First-principles data

the reaction MoO2Br2* + SiI3* → MoO2Br* + SiBrI3* on Si-terminated hexagonal MoSi2(10-11) by harmonic transition-state theory on rev-vdW-DF2 (remark: this method missed its lab check on barriers; the surface itself rearranges; close to its periodic image, so may depend on the cell's size; further bonds break past the saddle) → base-10 logarithm of the per-site reverse rate constant in s⁻¹ at 300 °C and unit coverages 10.5
decomposition of surface-bound SiF₄ to surface-bound SiF₃ and fluorine adatom on Pt(111) by harmonic transition-state theory on RPBE//rev-vdW-DF2 → base-10 logarithm of the per-site reverse rate constant in s⁻¹ at 300 °C and unit coverages 9.7, log10 of the reactive sticking coefficient at 300 °C -17.9
SiH₃Cl* → SiH₂Cl* + H* on the Si-terminated NbSi₂(101̄2) surface with 3.9 N(CH₃)₂/nm² preadsorbed, 1.53 nm² cell by harmonic transition-state theory on rev-vdW-DF2 (remark: this method missed its lab check on clean surfaces' barriers; the layer rearranges into a higher form than its reference, and a lower one may exist) → base-10 logarithm of the per-site reverse rate constant in s⁻¹ at 300 °C and unit coverages 5.0
reaction CNH₂* → NH₂* + C* on theta-CuAl₂(101) with mixed Al/Cu termination by harmonic transition-state theory on rev-vdW-DF2 (remark: this method missed its lab check on barriers; the surface itself rearranges) → base-10 logarithm of the per-site reverse rate constant in s⁻¹ at 300 °C and unit coverages -0.1